According to HSE06, CuI$_2$Rb$_3$ [Immm] ((001) biaxial strain, ε = +0.5%) has a lattice parameter a of 5.244 Å, a unit-cell parameter b of 7.443 Å, a c lattice constant of 15.66 Å, a calculated density of 3.118 g cm⁻³, a mean nearest-neighbour distance of 3.689 Å and a minimum distance from Rb to its nearest neighbors of 3.671 Å. At the r2SCAN level, Al5As4Sb [I-4] (-0.8% uniaxial strain along [001]) shows a lattice parameter a of 9.153 Å, a c lattice constant of 5.731 Å, a calculated density of 3.848 g cm⁻³, a mean nearest-neighbour distance of 2.478 Å, a minimum distance from As to its nearest neighbors of 2.460 Å and a maximum first-shell bond length around arsenic of 2.472 Å.